Calculated properties

PbPa2MoO8 [Cmmm] was studied in r2SCAN, where its net moment equals 0.0 μB/atom.
RbHgGa2I8 [P-3] was studied in r2SCAN+rVV10, where its net moment equals 0.0 μB/atom.
Within r2SCAN, Hf3VRu4 [P4/mmm] is found to have a net moment of 0.0 μB/atom.
AgV2S4 [C2/m] was studied in r2SCAN, where its net moment equals 0.4 μB/atom.
C16H16CoN2O4 [P-1] was studied in r2SCAN+rVV10, where its net moment equals 0.0 μB/atom.
TiFeRuIr [F-43m] was studied in r2SCAN, where its net moment equals 1.2 μB/atom.
Within r2SCAN, NiRh2Se4 [Fd-3m] is found to have a net moment of 0.0 μB/atom.
CuCo2F6 [P42/mnm] was studied in r2SCAN+U, where its net moment equals 0.0 μB/atom.
Ba2Rh3IrSb4 [P-4m2] was studied in r2SCAN, where its net moment equals 0.0 μB/atom.
Within r2SCAN, MgCo4In6 [I-42m] is found to have a net moment of 0.0 μB/atom.
Within r2SCAN, MnGa6 [P21/m] is found to have a net moment of 0.0 μB/atom.
FeIF3 [P2_1/c] was studied in r2SCAN+U, where its net moment equals 0.0 μB/atom.